{"compound": "orthorhombic dicalcium silicide", "method": "PET-OMAD-S (machine-learned potential)", "bulk modulus [GPa]": 37}
{"compound": "ScYAlN3", "space_group": "P3m1", "method": "MACE-MPA-0 (machine-learned potential)", "bulk modulus [GPa]": 181}
{"compound": "zinc-blende ZnSe", "space_group": "F-43m", "system": "+2% uniaxial strain along [111]", "method": "r2SCAN", "energy relative to the unstrained cell [meV/atom]": 2.679, "uniaxial stress, positive in tension [GPa]": 2.016}
{"compound": "ordered Sc0.5In0.5N", "space_group": "R3m", "method": "PBEsol", "lowest optical phonon at the zone centre (negative if imaginary) [cm⁻¹]": 106.3, "mean electronic relative permittivity": 7.121, "mean lattice thermal conductivity at 300 K [W/(m K)]": 62.53, "lattice thermal conductivity across the c axis at 300 K [W/(m K)]": 74.40, "lattice thermal conductivity along the c axis at 300 K [W/(m K)]": 38.80, "mean lattice thermal conductivity at 300 K with a single isotope of each element [W/(m K)]": 62.83}
{"compound": "AlB3N4", "space_group": "P-43m", "method": "SCAN", "volume [Å³ per atom]": 7.0}
{"compound": "A-lanthanum oxide", "method": "GW (G₀W₀@PBE)", "calculated band gap [eV]": 5.40, "lab value": "band gap 5.4 eV"}
{"compound": "ordered Ga0.25Al0.75As", "space_group": "P-43m", "system": "on the lattice of InAl3As4", "method": "PBEsol", "mean electron mass [electron masses]": 0.14}
{"compound": "BeZnSe2", "space_group": "R3m", "system": "+1% biaxial strain in the (0001) plane", "method": "WC", "volume [Å³ per atom]": 19.9}